Simulation summary

Task: estimate the PBEsol result for trigonal AlIn₃P₄ (space group P3m1, #156).
Answer: shear modulus (Hill average) 34.07 GPa, Young's modulus (Hill average) 88.08 GPa, elastic constant C11 119.3 GPa, elastic constant C12 50.97 GPa and elastic constant C13 38.79 GPa

Q: What does LDA give for trigonal Al₂PAs (space group P3m1, #156) (under biaxial strain of +1.2% in the (0001) plane)?
A: The calculated smallest direct gap is 1.720 eV.

Experiment gives unstrained LiF (NaCl structure, Fm-3m) a band gap of 13.6 eV.
Q: What does PBEsol0 give for LiF (space group Fm-3m) (+1% biaxial strain in the (111) plane)?
A: The calculated band gap is 11.90 eV.

Task: estimate the PBEsol result for hexagonal NiSe (space group P63/mmc).
Answer: resistivity from phonons at 300 K (in the basal plane) 31.05 μΩ cm, resistivity from phonons at 300 K (along c) 19.10 μΩ cm, electron-phonon coupling constant λ 0.767 and electrons' mean free path at 300 K 4.184 nm